{"compound": "trigonal Hg2Mg4SeTe5", "space_group": "#156", "system": "+1.6% strain applied along the [11-20] axis", "method": "DFT (PBEsol)", "volume [Å³ per atom]": 33}